Simulation summary

barium cobalt molybdenum oxide (Ba12CoMo11O48) (space group C2), element: O, face: (0 1 0)
functional: r2SCAN+U
surface oxygen vacancy formation energy: -0.56 eV

thallium vanadium oxide (Tl2V2O7) (space group P2_1/c), element: O
functional: r2SCAN+U
surface oxygen vacancy formation energy: 2.63 eV

iron titanium tin oxide (FeTi4Sn3O16) (space group Cmmm)
functional: r2SCAN+U
surface oxygen vacancy formation energy: -0.26 eV

strontium manganese titanium oxide (Sr4MnTiO8) (space group Cmmm)
functional: r2SCAN+U
surface oxygen vacancy formation energy: 3.73 eV

Fe2NiSi2O8 (space group P2_1/c), element: O, u: Fe 4
functional: r2SCAN+U with 4 eV on Fe
surface oxygen vacancy formation energy: 2.48 eV

pyrochlore V2Lu2O7, element: O
functional: r2SCAN+U
surface oxygen vacancy formation energy: 2.23 eV

Fe9O14 (space group P21/c), element: O, face: (1 0 0)
functional: r2SCAN+U
surface oxygen vacancy formation energy: 1.83 eV

Fe2O3 (ferric oxide) (space group Imma), element: O, face: (0 0 1)
functional: r2SCAN+U
surface oxygen vacancy formation energy: 0.77 eV

VSi2O6 (space group C2), element: O
functional: r2SCAN+U
surface oxygen vacancy formation energy: 4.75 eV

LiBiO3 (lithium bismuthate) (space group Pccn), element: O, face: (0 0 1)
functional: r²SCAN
surface oxygen vacancy formation energy: -0.68 eV

gadolinium nickel oxide (GdNiO2) (space group C2/m)
functional: r2SCAN+U
surface oxygen vacancy formation energy: 5.36 eV

Mo2CuSbO8 (space group C2/c)
functional: r²SCAN
surface oxygen vacancy formation energy: 3.44 eV

Ni4PbCa9Li2Si8O32 (space group P1), element: O
functional: r²SCAN
surface oxygen vacancy formation energy: 2.33 eV

manganese scandium niobium oxide (MnSc5Nb6O24) (space group P-1), element: O
functional: r²SCAN
surface oxygen vacancy formation energy: 2.79 eV

lutetium nickel oxide (Lu2Ni2O7) (space group Fd-3m), element: O
functional: r2SCAN+U
surface oxygen vacancy formation energy: -0.50 eV

bismuth niobium oxide (Bi3NbO8) (space group P-1), element: O
functional: r²SCAN
surface oxygen vacancy formation energy: 0.30 eV